According to DD-PBE0 on HSE06 geometries, aluminum replacing zirconium in m-zirconia (charge 0, spin 1/2, about C1 symmetry, nucleus: Zr with 7 O at 2.04 to 2.30 Å, 4.77 Å from the atom with the most spin) (remark: a lower, rearranged state exists; the isotropic part lacks core polarization) has an axial hyperfine parameter b of ⁹¹Zr (defined by A∥ = a + 2b) of -0.53 MHz.